Calculated properties

A Cl atom (in Cl4H2NSi2; bonded to Si; Cl-Si 2.03 Å; one of 3 alike) of the adsorbed product of the step O-Si(SiCl3)Cl2* + NH3 → O-Si(SiCl3)Cl(NH2)* + HCl (earlier: Si2Cl6 binds at O-H and loses Cl as HCl; SiCl3 = trichlorosilyl) on α-cristobalite SiO2(101) with 4.9 Q³ silanols/nm² (adsorption density 0.61 nm⁻²) was studied in PBEsol ΔSCF on r²SCAN+rVV10 geometries (remark: its lab check passed, but had no case like this; the product may have lower forms), where its binding energy E_b of the chlorine 2p3/2 level with respect to the vacuum level of the surface without adsorbates (calibrated to one measured line) equals 206.07 eV.

Within LAK on r²SCAN geometries, an O atom (bonded to 1 In and 3 Zn; 2.82 Å from the defect) at an O vacancy holding one H (charge -1; as H on metal; the missing O was bonded to 1 In, 1 Ga and 2 Zn; nearest metals Zn at 1.9 Å, Ga at 1.9 Å, In at 2.3 Å, Zn at 2.4 Å and Ga at 3.5 Å) in low-density amorphous InGaZnO4 (5.53 g/cm³) (remark: such values missed their lab check; a learned potential made the glass; it may ionize in a larger cell; metals trap two of the electrons, and in HSE06 such forms are almost never as stable as charge +1) is found to have a C_Q (e²qQ/h) of ¹⁷O of 2.36 MHz.

The F–F complex (F(O)–F(O)) in baddeleyite-type hafnium(IV) oxide (lowest-energy configuration for each charge state) was studied in DFT-r2SCAN (remark: the pair may not be bound; not checked against measurements), where its lowest eigenvalue of the elastic dipole tensor in charge state +2, with the Fermi level at the VBM (positive for lattice expansion) equals -3.7 eV, its P_2 (principal elastic dipole components ordered P_1 ≤ P_2 ≤ P_3, positive = expansive), q = +2, E_F = E_VBM equals 3.3 eV and its largest principal elastic dipole component, q = +2, Fermi level referenced to and set at the VBM (positive sign for lattice dilation) equals 4.8 eV.

the reaction RuO(chd)* → Ru(chd)* + O* on Ru(10-15) (chd: 1,3-cyclohexadiene) was studied in harmonic transition-state theory on RPBE//rev-vdW-DF2, where its log10 of the forward rate coefficient in s⁻¹ at 200 °C equals 7.4, its log10 of the forward rate coefficient in s⁻¹ at 300 °C equals 8.5, its log10 of the forward rate coefficient in s⁻¹ at 400 °C equals 9.3 and its log10 of the reverse rate coefficient in s⁻¹ per surface site at 300 °C, for unit coverages of the reacting species equals 2.5.

Within DFT-PBEsol, the band of the Si-H stretch of SiH bonded to two Cl and Si (one mode per cell) at the reacting site after the step SiH2Cl2(g) → SiHCl2* + H* (at the two atoms of one dimer (bare Si and bare Si)) on clean (2 × 1) Si(001) surface (simulation cell of 2.4 nm²) (remark: not checked against measurements; the product may have lower forms; rough, from few k-points) is found to have an IR band intensity per simulation cell (sum over both field directions parallel to the surface) of 170 km/mol.

Within DFT-r2SCAN, C at the asymmetric 35.4° grain boundary (1 -4 1)/(-11 -4 5) (Σ27) in bcc Mo (lowest-energy decoration found, 3.17 solute atoms per nm²) (remark: the solute changed the boundary's structure) is found to have a shortest C–Mo interatomic distance of 2.09 angstrom, an average Bader charge of the carbon solutes of -1.54 e and a mean Voronoi cell volume of solute C of 10.2 Å³.